According to PBEsol ΔSCF on r²SCAN+rVV10 geometries, a C atom (in C13H17HfO4; bonded to H, O and 2 C) of the adsorbed product of the step O-Hf(MeCp)2(OMe)* + O3 → O-Hf(MeCp)(OMe)(MeCpO3)* (earlier: Hf(MeCp)2Me(OMe) binds at O-H and loses Me as CH4) on α-cristobalite SiO2(101) with 4.9 single silanols per nm² (coverage 0.61 per nm²) (remark: its lab check passed, but had no case like this; the product may have lower forms) has a core-level C 1s binding energy (from the vacuum level of the adsorbate-free surface, calibrated to one measured line) of 291.80 eV.
According to PBEsol ΔSCF on r²SCAN+rVV10 geometries, a C atom (in C4H13NSi2; bonded to 3 H and Si; one of 4 alike) of reacted SiMe3(NHSiMe3) (split into C4H13NSi2 (on Rh) and 2 × CH3 (on Rh)) on adsorbate-free Rh (111) facet (coverage 1.01 per nm²) (remark: its lab check passed, but had no case like this; other products may be lower; the hole is probably overscreened in this small cell) has a core-level C 1s binding energy (from the Fermi level, calibrated to one measured line) of 284.20 eV.
At the PBEsol ΔSCF on r²SCAN+rVV10 geometries level, a C atom (bonded to H, C and S, and to Ru of the surface) of intact adsorbed thiophene on Ru(0001)-(2×2) with 0.25 ML of O in hcp sites (coverage 0.99 per nm²) (remark: its lab check passed, but had no case like this; partly dissociated, with a bond stretched by over 18%; a bond of the surface opens) shows a core-level C 1s binding energy (from the Fermi level, calibrated to one measured line) of 284.20 eV.
At the r²SCAN ΔSCF on r²SCAN+rVV10 geometries level, a C atom (bonded to H, C and N; one of 2 alike) of intact adsorbed 1,3-dimethylimidazol-2-ylidene on Al2O3 (amorphous, 7.2 surface OH per nm²) (coverage 0.90 per nm²) (remark: one small patch, and a learned potential made the glass; the surface is metastable, as it has a lower form) shows a core-level C 1s binding energy (from the vacuum level of the adsorbate-free surface, calibrated to one measured line) of 291.65 eV.
At the RPBE ΔSCF on r²SCAN+rVV10 geometries level, a C atom (bonded to 3 H and C; one of 2 alike) of intact adsorbed acetone on bare Ir(111) (coverage 0.98 per nm²) shows a core-level C 1s binding energy (from the Fermi level, calibrated to one measured line) of 284.69 eV.
At the r²SCAN ΔSCF on r²SCAN+rVV10 geometries level, a C atom (bonded to 2 H, C and Al; one of 3 alike) of intact adsorbed AlEt3 on TiN(111), with a full layer of O in the places of the next N, and H on one O in three (coverage 1.08 per nm²) (remark: its lab check passed, but had no case like this; an idealized termination; the hole is probably overscreened in this small cell) shows a core-level C 1s binding energy (from the Fermi level, calibrated to one measured line) of 283.62 eV.
According to r²SCAN ΔSCF on r²SCAN+rVV10 geometries, a C atom (bonded to 3 H and Al, and to Hf of the surface) of intact adsorbed AlMe2Cl on bare monoclinic HfO2(-111) (coverage 0.76 per nm²) (remark: its lab check passed, but had no case like this) has a core-level C 1s binding energy (from the vacuum level of the adsorbate-free surface, calibrated to one measured line) of 288.79 eV.
According to HSE06 ΔSCF on r²SCAN+rVV10 geometries, a C atom (in C2H3O; bonded to 3 H and C) of reacted acetic acid (split into C2H3O (on N and Si) and OH (on Si)) on clean (0001) surface of β-Si3N4 (coverage 0.67 per nm²) (remark: its lab check passed, but had no case like this; the surface is metastable, as it has a lower form; other products may be lower) has a core-level C 1s binding energy (from the vacuum level of the adsorbate-free surface, calibrated to one measured line) of 291.29 eV.